Computed values

When the reaction O-H* + Fe(iPr-amd)2 → O-Fe(iPr-amd)* + HiPr-amd (first ligand exchange; iPr-amd = N,N'-diisopropylacetamidinato) on hydroxylated α-Al2O3(0001) surface (15.3 bridging OH nm⁻²) (1.37 nm² cell) is calculated with rev-vdW-DF2//r2SCAN+rVV10 (remark: r2SCAN+rVV10 missed its lab check on barriers), the overall barrier (largest rise from any state to a later one, desorption included) is 0.77 eV.
We ran HSE06-D3(BJ)//r2SCAN+rVV10 on the reaction O-H* + Ta(NtBu)(NEt2)3 → O-Ta(NtBu)(NEt2)2* + HNEt2 (first ligand exchange) on monoclinic HfO2(-111) with hydroxyl coverages of 2.3 OH/nm² (terminal) and 2.3 OH/nm² (bridging) (1.31 nm² cell) (remark: r2SCAN+rVV10 missed its lab check on barriers; the path ends above the lowest product, and the step's own rise may be far lower) and found that its overall barrier (largest rise from any state to a later one, desorption included) is 1.17 eV.
We ran r2SCAN+rVV10 on rescaled rev-vdW-DF2 geometries on outward oxygen transport at the (10-11)-oriented ruthenium surface (the most weakly bound atom of an adsorbed layer of 15.1 O atoms/nm² (10 per cell), with the others left on the surface, from its most stable site up to 2.15 Å deep to that on the surface) (remark: not checked against measurements; a lower route may have been missed; the highest saddle may be that of a move along the surface) and found that its overall barrier (without zero-point energy) is 1.35 eV.
When inward diffusion of H at the Si-terminated hexagonal MoSi2(10-11) surface (1.4 H atoms/nm², from its most stable site on the surface to that up to 2.15 Å deep) is calculated with rev-vdW-DF2 (remark: not checked against measurements), the overall barrier (without zero-point energy) is 1.12 eV, the zero-point correction to the barrier is -0.08 eV and the rate prefactor (300 °C) is 1.2e+13 s⁻¹.